Computed values

Compound & System & Theory & Remark & Result \\
\hline
AlN(0001) slab with three F adatoms per four first-layer Al atoms & surface Al atom (bonded to 3 N and F; 1.8 Å below the adsorbate-free surface's top heavy atom) beside intact adsorbed ZrCl4, surface coverage 1.00 nm⁻² & HSE06 ΔSCF on r2SCAN+rVV10 geometries & its lab check passed, but had no case like this; the slab has an unscreened polarization field; the slab's own field lowers the top's lines by roughly 0.55 eV against the substrate's; its calibration, in a metal, may not carry over; a bond of the surface opens & Al 2p3/2 binding energy (referenced to the vacuum level of the adsorbate-free surface, calibrated to one measured line) 80.93 eV \\
pristine Al(111) & surface Al atom (bonded to 8 Al, and to Cl of the adsorbate; 0.1 Å above the adsorbate-free surface's top heavy atom) beside reacted ClF3 (split into Cl (on Al) and 3 × F (on Al)), surface coverage 0.91 nm⁻² & r2SCAN ΔSCF on r2SCAN+rVV10 geometries & its lab check passed, but had no case like this; other products may be lower & E$_{B}$(Al 2p3/2) (E$_{F}$ = 0, calibrated to one experimental line) 73.05 eV; XPS chemical shift of Al 2p3/2 from the substrate component 0.40 eV; Al 2p3/2 XPS shift due to initial-state effects, measured from the substrate's own peak 0.48 eV; final-state term of ΔE$_{B}$(Al 2p3/2) relative to the substrate peak -0.08 eV \\
monoclinic HfO$_{2}$(-111) hydroxylated to 2.3 bridged and 2.3 terminal OH groups/nm² & Al atom (bonded to C and 2 Cl, and to 2 O of the surface) of intact adsorbed AlMeCl2, surface coverage 0.76 nm⁻² & PBEsol ΔSCF on r2SCAN+rVV10 geometries & its lab check passed, but had no case like this; its calibration, in a metal, may not carry over; a bond of the surface opens & Al 2p3/2 binding energy (referenced to the vacuum level of the adsorbate-free surface, calibrated to one measured line) 78.81 eV \\
clean amorphous Al$_{2}$O$_{3}$ surface & surface Al atom (bonded to 5 O; 2.5 Å below the adsorbate-free surface's top heavy atom) beside reacted ZnEt2 (split into C2H5Zn (on O) and C2H5 (on Al)), surface coverage 0.90 nm⁻² & PBEsol ΔSCF on r2SCAN+rVV10 geometries & its lab check passed, but had no case like this; one small patch, and a learned potential made the glass; its calibration, in a metal, may not carry over; other products may be lower & Al 2p3/2 binding energy (referenced to the vacuum level of the adsorbate-free surface, calibrated to one measured line) 80.25 eV \\